First-principles data

r2SCAN+rVV10+SOC gives Rh substituting for Ir in MgIrZn2 (I4/mmm) (1 in 9) (remark: doubtful: it includes the strain energy of another functional's geometry) a substitution energy E_sub of -0.35 eV.

PBEsol gives Hf substituting for Zr in ZrTi2N3 (P-3m1) (1 in 8) a substitution energy E_sub of 0.02 eV.